Calculated properties

Within r2SCAN+rVV10, a shorted capacitor of polar (Pca21) ZrO2 (001) between W(110) electrodes (8 cation planes thick, bcc W strained to fit the film, abrupt single-domain model, polarization counted from cubic fluorite, polarized from bottom to top, with one O moved from the film's outermost layer into the electrode at the bottom interface, one per 80 Å², neutral cell, planes counted from the interface that the polarization points away from) (remark: not checked against measurements) is found to have a band shift due to the defect at cation plane 1, relative to EF of 0.10 eV, a band shift due to the defect at cation plane 2, relative to EF of 0.03 eV, a band shift due to the defect at cation plane 3, relative to EF of 0.02 eV, a band shift due to the defect at cation plane 4, relative to EF of 0.01 eV, a band shift due to the defect at cation plane 5, relative to EF of 0.01 eV and a band shift due to the defect at cation plane 6, relative to EF of 0.01 eV.